Computed values

vdW-DF2 run on NaGeCl3 (R3c) (remark: doubtful) finished: mean electron effective mass = 0.90 electron masses
PBEsol run on Mg2CdTe2Se (Cmc2_1) finished: mean electron effective mass = 0.15 electron masses
r²SCAN+rVV10 run on ordered AlP0.6As0.2Sb0.2 (R3m) finished: mean electron effective mass = 0.33 electron masses
HSE06 run on Ag2SbOF5 (Imm2) finished: mean electron effective mass = 0.56 electron masses
r2SCAN run on CuBi2MnO6 (C2/m) (remark: not the ground state) finished: mean electron effective mass = 1.24 electron masses
r2SCAN run on ordered Hg0.125Cd0.125Zn0.75Se (P-42m) finished: mean electron effective mass = 0.11 electron masses
r²SCAN+D3(BJ)-ATM run on CsAgPtF6 (P312) (remark: doubtful) finished: mean electron effective mass = 3.64 electron masses
BEEF-vdW run on Ga2Te5 (Cmc2_1) finished: mean electron effective mass = 0.34 electron masses
HSE12s run on MgBeZnTe3 (P3m1) (remark: doubtful) finished: mean electron effective mass = 0.40 electron masses
OFR2 run on In4Al3As2P5 (R3m) finished: mean electron effective mass = 0.10 electron masses
r2SCAN run on Ni2SnO4 (Fd-3m) (remark: not the ground state) finished: mean electron effective mass = 0.33 electron masses
TASK run on HgZn5Te6 (P3m1) finished: mean electron effective mass = 0.14 electron masses